DFT results

compound; symmetry; case; functional; remark; lattice thermal conductivity along the a axis within a single 100 nm grain [W m-1 K-1]; phonon thermal conductivity in the b direction inside one 100 nm grain [W m-1 K-1]; phonon thermal conductivity in the c direction inside one 100 nm grain [W m-1 K-1]
BaO₆PdW; P312; temperature: 300 K; r2SCAN; -; 3.3; 3.3; 2.0
AcMn₂O₈Sr₃; Amm2; temperature: 600 K; r²SCAN+U; "metallic, and in good metals electrons carry most of the heat; the lattice part leaves out scattering by electrons, so may be too high"; 2.3; 2.3; 1.6
CdGaSbSe; R3m; at 600 K; r²SCAN+rVV10; -; 2.5; 2.5; 1.9
HgIn4P4S; R3m; at 300 K; r²SCAN+rVV10; -; 4.8; 4.8; 0.93